LaPd2O4 (I4_1/a), treated as non-magnetic by DFT-r2SCAN → formation enthalpy -1.8 eV atom⁻¹
CsScW2O8 (P-3m1) by DFT-HSE06 → formation enthalpy -2.6 eV atom⁻¹
Sc2GeO2 (I4/mmm) by r2SCAN+rVV10 → formation enthalpy -2.6 eV atom⁻¹
Pb2CdTeO6 (P2_1/c) by DFT-HSE06 → formation enthalpy -1.1 eV atom⁻¹
Nb4AlC2 (P6_3/mmc) by DFT-r2SCAN → formation enthalpy -0.5 eV atom⁻¹
Ho3NiSi2 (Pnma) by DFT-r2SCAN → formation enthalpy -0.8 eV atom⁻¹
Nb2AlC MAX phase by DFT-r2SCAN → formation enthalpy -0.6 eV atom⁻¹
ThB4O8 (C2/c) by DFT-HSE06 → formation enthalpy -2.9 eV atom⁻¹